First-principles data

crystal & space group & method & remark & result & lab value \\
\hline
ordered Ge0.5Si0.5O2 & P2, monoclinic & SevenNet-0 (machine-learned potential) & - & formation energy -2.2 eV per atom & - \\
H2O & P42nm & HSE06@PBE & - & theoretical band gap 7.3 eV & H2O (ice, P63/mmc): optical gap 7.4 eV (ultraviolet absorption edge) \\
Hg3 Se1 Te2 & C222_1, orthorhombic & LDA & doubtful: it includes the strain energy of another functional's geometry & energy relative to the I-4m2 order -2.530 meV/atom & - \\
CoPtNi3Al3 & Pm & SevenNet-0 (machine-learned potential) & - & shear modulus (Hill average) 51.84 GPa; Young's modulus (Hill average) 141.1 GPa & - \\